First-principles data

[r2SCAN+rVV10] hydroxyl-terminated monoclinic ZrO2(001) with 7.5 bridging OH/nm², loaded with 0.9 HF/nm², periodic surface cell, 1.07 nm² in area (remark: from a provisional projection): back-bond strength as mean ICOHP before modification, O–Zr bonds that stay intact at surface O bonding to 1 added H = -6.25 eV, mean ICOHP of the intact O–Zr back bonds after modification, for surface O bonded to 1 added H = -3.72 eV
[r2SCAN] sapphire (Al2O3), (Cl_{O} + C_{Al}) complex, charge +1, C1 symmetry, local vibrational mode: the 3rd highest of 3 (remark: its lab check passed, but had no case like this; may lie within the host's longitudinal optical band): harmonic vibrational wavenumber = 916 1/cm, harmonic frequency with ¹³C substituted for ¹²C at the defect C atom = 906 1/cm
[r2SCAN] trigonal Ta2C [P-3m1, No. 164], vacancy-assisted lithium migration, on the Ta sublattice, in a pair with one Ta vacancy (remark: this method missed its lab check): Q at fixed vacancy concentration = 2.65 eV
[r2SCAN] cubic BN [F-43m, No. 216], (H_{i} + V_{B}) complex, q = -1, slightly distorted from C3v to C1: H-N bond distance at the defect site = 1.038 Å, d(H···N) from the defect H to the closest acceptor it faces = 1.914 Å, total magnetic moment (spin contribution) = 1 μ_B
[HSE06] bixbyite In2O3 [Ia-3, No. 206], (Ga_{In} + Ga_{In}) complex, charge +1, spin 1/2, on the In site with 6 O at a mean 2.18 Å and the In site with 6 O at a mean 2.19 Å, about C1 symmetry, nucleus: In with 6 O at 2.09 to 2.32 Å, 4.85 Å from the atom with the most spin (remark: the isotropic part lacks core polarization): ¹¹⁵In isotropic hyperfine constant = -28.0 MHz, anisotropic ¹¹⁵In hyperfine interaction constant b (A∥ = a + 2b) = 1.22 MHz
[PBEsol ΔSCF on r2SCAN geometries] InP, (O_{P} + C_{P}) complex, charge 0, atom: In with 1 C at 2.18 Å and 2 P at 2.55 to 2.56 Å, 2.2 Å from the defect (remark: such values missed their lab check, which had only other elements; one k-point can split like atoms by about 0.3 eV): ΔBE(In 3d) vs. defect-free bulk = 0.24 eV
[LAK on r2SCAN geometries] InP (F-43m) with Sn on 1.56% of the P sites (3.1×10²⁰ cm⁻³), periodic array of neutral dopants, at the undoped r2SCAN+rVV10 lattice, no spin-orbit coupling (remark: not checked against measurements; its carriers are neither clearly free nor bound): M_tot per dopant = 0.97 μ_B, μ(Sn) = 0.19 μ_B, mag. moment on the atoms bonded to Sn = 0.10 μ_B
[ωB97M-V/SMD//B3LYP-D4] the third transition state in the aqueous cleavage of the Si-Si bond of SiF3-Si(SiH3)2GeH3 (a cluster model of SiGe) by HF, 3 further explicit waters, etchant at 1 mol/L, associative path; at this point: Si-Si breaks and H transfer: bond order (Wiberg) of the Si–Si linkage to the departing fragment = 0.19, intrinsic atomic orbital (IAO) charge on the Si center = 2.01 e, IAO charge on the leaving Si = -0.47 e
[HSE06] orthorhombic YF3, H_{F}, occupying Wyckoff position 8d, a site with 3 Y and 8 F contacts averaging 2.55 Å (remark: a further charge may be stable): upper limit of the stable charge-state range = 2 e
[r2SCAN+rVV10] otherwise clean GaN(10-10) having one silicon atom in the nearest like top site not bonded to the site, reaction NH3(g) + CH3* → NH2* + CH4(g) (exchange with a surface group; the molecule's H atom bonds to the surface group's C atom, and the rest of the molecule stays on the surface) at a surface Ga atom, adjacent N-H group, surface supercell of 1.32 nm² (remark: its electronic state is in doubt): R(H-C) in the transition-state geometry, new bond = 1.33 Å, R(N-H) in the transition-state geometry, bond broken = 1.45 Å, R(Ga-C) in the transition-state geometry, bond broken = 2.17 Å, lower bound on the magnitude of the imaginary frequency at the transition state = 1103 1/cm
[PBEsol] cubic Nb [Im-3m, No. 229], substitutional Fe on the Nb site at the 1/2⟨111⟩ edge dislocation, slip vector 1/2⟨111⟩ on (110), line sense along ⟨112⟩, one defect per 8.0 Å of dislocation length: nearest-neighbor distance of Fe in the bulk = 2.74 Å, Lowdin charge of Fe, bulk = 0.34 e
[r2SCAN] hafnon (HfSiO4), La_{Hf}, total magnetization (μB): 1 for q = 0, 0 for q = -1 (remark: less sure for a partly filled level; from an extrapolated curve; such barriers missed their lab check, and real ones can be far lower): classical hole trapping barrier from configuration-coordinate potential energy curves, defect charge -1 before capture = 0.04 eV, ΔEb for h⁺ capture (Marcus), initial charge state -1 = 0.04 eV
[RPBE//rev-vdW-DF2] reaction Sc(MeCp)3* → Sc(cyclo[C(CH2)CHCHCHCH])(MeCp)2* + H* on Al/Sc-terminated Al3Sc(111) precovered with 10.3 Sc per nm², slab area 2.03 × 10⁻¹⁴ cm² per cell (remark: the surface itself rearranges; only an estimate, as no saddle converged; a reactant or product has no intact minimum): transition-state energy relative to the gas-phase reactant = -0.22 eV
[spin-polarized r2SCAN+rVV10 on geometries relaxed without spin] (001)-oriented polar orthorhombic Hf0.5Zr0.5O2 (space group Pca2_1) between short-circuited oxygen-terminated IrO2(100) electrodes, 8 cation planes thick, ordered alloy, rutile IrO2 strained to fit the film, abrupt single-domain model, polarization counted from cubic fluorite, with 1/2 O added for each outermost cation at its top interface, polarized toward the top interface (remark: the same calculation in HSE06 missed its lab check; an electrode reconstructed): electron injection barrier at the electrode from which the polarization points away = 3.69 eV, Φn (P pointing toward the interface) = 4.44 eV, hole barrier Φh at the interface with negative bound polarization charge = 0.97 eV, hole SBH at the interface on the head side of the polarization vector = 0.21 eV
[rev-vdW-DF2] a single Mn adatom on monolayer MoSe2 (remark: the same calculation in r2SCAN+rVV10 missed its lab check on barriers; a closer site of lower spin may have been missed): lowest-barrier direction's hop activation energy = 0.182 eV
[r2SCAN + T-matrix and Boltzmann transport] beta-Ga2O3 [C2/m], S on O's site, threefold (two octahedral Ga neighbors) O site, charge +2, S relaxed off the site, no free-carrier scattering, 1e20 defects/cm³ (remark: this method missed its lab check on dopants that give free carriers; the defect's scattering is probably a little low): defect contribution to the mean phonon scattering rate at 1.5 THz = 4.6 ns⁻¹, defect contribution to the mean phonon scattering rate at 2 THz = 20 ns⁻¹, defect contribution to the mean phonon scattering rate at 3 THz = 88 ns⁻¹, defect contribution to the mean phonon scattering rate at 4 THz = 110 ns⁻¹, defect contribution to the mean phonon scattering rate at 6 THz = 130 ns⁻¹
[binary-encounter-Bethe (BEB) theory on Hartree-Fock orbitals with an ωB97M-V threshold] gaseous Ga(O)Me, name: methyloxogallium (remark: this method missed its lab check): maximum total ionisation cross section by electron impact = 7.76 Å²
[r2SCAN+rVV10] a regular Al-O bond near the interface of amorphous Al2O3 on SnO(001), 1.5 Å into the amorphous Al2O3 from interface 1, total charge 0, reaction: Al-O + H2 → Al-H + H-O (remark: one path at one site in one model; not checked against measurements): initial-state energy relative to the isolated neutral site and gas-phase H2 = 0.24 eV, energy at the top of the minimum-energy path relative to the unreacted neutral site and isolated H2 = 0.66 eV, final-state energy relative to the isolated neutral site and gas-phase H2 = 0.12 eV
[TASK on r2SCAN+rVV10 geometries] a shorted capacitor of polar (Pca21) Hf0.5Zr0.5O2 (001) between Ti-ended TiN(111) electrodes, 8 cation planes thick, ordered alloy, rock-salt TiN strained to fit the film, abrupt single-domain model, polarization counted from cubic fluorite, with 1/2 O removed for each outermost cation at its top interface, polarized toward the top interface (remark: the same calculation in HSE06 missed its lab check; the film became distorted at an interface): electron injection barrier at the electrode from which the polarization points away = 1.20 eV, Φn (P pointing toward the interface) = 0.63 eV
[rev-vdW-DF2] CH adlayer on the Al-terminated Ni2Al3(10-11) surface, slab area 1.21 × 10⁻¹⁴ cm² per cell: WF at 0.8 per nm² = 3.75 eV, q_Bader per adsorbate (average, 0.8 nm⁻²) = -2.29 e, WF at 4.1 per nm² = 3.44 eV, q_Bader per adsorbate (average, 4.1 nm⁻²) = -2.25 e, WF at 5.0 per nm² = 3.51 eV, q_Bader per adsorbate (average, 5.0 nm⁻²) = -2.20 e
[ωB97M-V/C-PCM//B3LYP-D4] the aqueous cleavage of the Ga-P bond of Ga(OH)2(H2O)-PH2 (a cluster model of GaP) by H3PO4, 2 further explicit waters, etchant at 1 mol/L, a path on which the metal first binds the new group (remark: this method missed its lab check; the metal has fewer neighbors than in many solids, so may react far more easily than its film; the metal may hold too few waters; ωB97M-V's barriers on metals are below measured ones): maximum Gibbs energy rise from the reactants or any minimum to a later transition state at 25 °C = 67.2 kJ/mol, decadic logarithm of the Eyring–Polanyi rate per bond in s⁻¹ at 25 °C with etchant at 1 mol dm⁻³ = 1.0
[rev-vdW-DF2//r2SCAN+rVV10] Si(111):Cl with one Cl per top Si, etch step (*Si)2SiCl2 + F(g) → (*Si)SiCl2F + *Si• (F• breaking the Si-Si back bond; once the site has reacted with 1 Cl2), periodic surface cell, 1.15 nm² in area (remark: not checked against measurements; an adsorbed atom starts beneath the surface; includes the strain of a crowded layer): lowest reaction energy found among the sites, separated reactants to product = -5.11 eV
[HSE06 on r2SCAN geometries] a-In-Zn-O (cation ratio In:Zn = 5:1), O atom (bonded to 4 In; 2.74 Å from the defect) at an O vacancy holding two H (charge +2; as one H on metal and a hydroxyl; the missing O was bonded to 2 In and 1 Zn; nearest metals Zn at 1.8 Å, In at 2.2 Å, In at 2.5 Å, In at 3.4 Å and In at 3.4 Å) (remark: such values missed their lab check; a learned potential made the glass): nuclear quadrupole coupling constant C_Q of ¹⁷O = 3.66 MHz
[r2SCAN] AlN, (V_{Al} + Ga_{Al}) complex, total magnetization (μB): 2 for q = +1, 3 for q = 0 (remark: may be a broken-symmetry spin state; such values missed their lab check): energy released on relaxing charge state +1 from the equilibrium geometry of charge state 0 to its own = 0.39 eV, Huang–Rhys S of the final charge state +1 after a vertical transition at the geometry of charge state 0 = 5.7, accepting-mode phonon energy ħΩ for charge state +1, along the +1/0 configuration coordinate = 49 meV, energy released on relaxing charge state 0 from the equilibrium geometry of charge state +1 to its own = 0.40 eV, Huang–Rhys S of the final charge state 0 after a vertical transition at the geometry of charge state +1 = 5.8, accepting-mode phonon energy ħΩ for charge state 0, along the +1/0 configuration coordinate = 50 meV
[binary-encounter-Bethe (BEB) theory on Hartree-Fock orbitals with an ωB97M-V threshold] gaseous CHBr, name: bromomethylene (remark: this method missed its lab check; a ground state's spin is unsure): maximum total ionisation cross section by electron impact = 6.32 Å²
[HISS] MgO, C_{O}, total magnetization (μB): 0 for q = +4, 1 for q = +3 (remark: it has rearranged away from the named sites; one charge is never the lowest (negative U); an unsure charge correction): configuration-coordinate difference ΔQ between the q = +4 and q = +3 equilibrium geometries = 4.27 amu^½ Å, maximum atomic displacement between charge states +4 and +3 = 0.53 Å
[LAK on r2SCAN geometries] a-Ga-Zn-O (cation ratio Ga:Zn = 1:5), Zn atom (bonded to 4 O at 1.93 to 2.03 Å), no defects, quench #7 (remark: such values missed their lab check; a learned potential made the glass): ⁶⁷Zn NMR quadrupolar coupling parameter C_Q = 14.6 MHz
[HSE06-D3(BJ)//r2SCAN+rVV10] MnCl2(10-14), reaction Mn* + 2 Cl* + THF(g) → Mn vacancy + MnCl2(THF)(g) at a top Mn atom (originally bonded to 5 Cl), 1.58 nm² cell (remark: not checked against measurements): net reaction energy per atom removed = 2.01 eV
[ωB97M-V/SMD//B3LYP-D4] first transition state in the aqueous oxidation of the Si-P bond of SiH2(OH)-PH2 (a cluster model of phosphorus-doped silicon) by ClO⁻, 3 further explicit waters, etchant at 1 mol/L, multistep oxidation; at this point: Si-O forms: Si(central)–P(leaving) Wiberg index = 0.94, intrinsic atomic orbital (IAO) charge on the Si center = 0.99 e, IAO charge on the leaving P = -0.19 e, Wiberg index of the developing Si···O bond = 0.17
[LAK on r2SCAN geometries] a-Ga-Zn-O (cation ratio Ga:Zn = 2:1), Ga atom (bonded to 5 O at 1.84 to 2.24 Å), no defects, quench #5 (remark: such values missed their lab check; a learned potential made the glass): quadrupole interaction constant C_Q of the ⁷¹Ga nucleus = 18.9 MHz
[r2SCAN] Al at the Σ5 (210)[001] symmetric tilt grain boundary in bcc W, occupying W lattice sites, 1.11 solutes per nm²: shortest aluminum-tungsten distance = 2.53 Å, Bader-analysis charge state of the aluminum solute (negative = electrons gained) = 1.72 e, Δδn (normal expansion, relative to clean GB) = -0.01 Å
[LAK on r2SCAN geometries] amorphous multicomponent oxide with In, Ga and Zn cations in a mole ratio of 1:3:6, O atom (bonded to 2 Ga and 1 Zn; 3.02 Å from the defect) at an O vacancy with one H 2.3 Å away (charge -1; as H on metal; the missing O was bonded to 1 Ga and 3 Zn; the metals nearest to the vacant site are Ga at 1.5 Å, Zn at 1.7 Å, Zn at 1.7 Å, Zn at 2.6 Å and In at 3.4 Å) (remark: such values missed their lab check; a learned potential made the glass; metals trap two of the electrons, and in HSE06 such forms are almost never as stable as charge +1): nuclear quadrupole coupling constant C_Q of ¹⁷O = 4.34 MHz